First-principles data

formula & case & functional & remark & adsorption energy (negative if bound) [eV] \\
\hline
H₂O on CH₃-passivated amorphous SiO₂ with 4.1 Si-bound CH₃ groups per square nanometre & molecular adsorbate, areal density 0.69 nm⁻² & CCSD(T)-corrected RPA+rSE//r2SCAN+rVV10 & not checked against measurements; one small patch, and a learned potential made the glass & -0.36 \\